Q: What does LDA (VWN) give for a thin (001)-oriented layer of TiAu2 intermetallic (thickness of about 13 Å, with substitution of the outermost Au by Hg)?
A: The D(E) averaged from about 0.2 eV below to about 0.2 eV above EF is 0.909 states/eV per atom and the largest atomic spin magnetic moment is 0.307 μ_B.

Task: estimate the vdW-DF-C09 result for a (100) film of VO2 (about 11 Å thick).
Answer: D(E) averaged from about 0.2 eV below to about 0.2 eV above EF 0.468 states/eV per atom, DOS spin polarization near EF 84.33 % and largest atomic spin magnetic moment 1.234 μ_B

Q: What does GGA-PBEsol give for Pd [#227]?
A: The D(E) averaged from about 0.2 eV below to about 0.2 eV above EF is 1.634 states/eV per atom.

Task: estimate the optB86b-vdW result for a sheet of AlVSe4 [P2/m] (2 layers) (remark: doubtful).
Answer: D(E) averaged from about 0.2 eV below to about 0.2 eV above EF 0.365 states/eV per atom

Task: estimate the optB88-vdW result for a two-dimensional crystal of niobium selenide NbSe2 [#194] (thickness of 3 layers).
Answer: D(E) averaged from about 0.2 eV below to about 0.2 eV above EF 0.876 states/eV per atom

Task: estimate the GGA-PBE result for RhIrO4 [Cmmm].
Answer: D(E) averaged from about 0.2 eV below to about 0.2 eV above EF 0.547 states/eV per atom, VRH shear modulus G 99.66 GPa and polycrystalline Young's modulus (Hill) 263.9 GPa

Task: estimate the GGA-PBEsol result for the (110) facet of ordered Hf0.5Zr0.5N [#123] (t_film = 4.5 Å).
Answer: D(E) averaged from about 0.2 eV below to about 0.2 eV above EF 0.488 states/eV per atom

Task: estimate the r²SCAN result for the (001) facet of C49 ZrSi2 (t_film = 7.4 Å).
Answer: D(E) averaged from about 0.2 eV below to about 0.2 eV above EF 0.376 states/eV per atom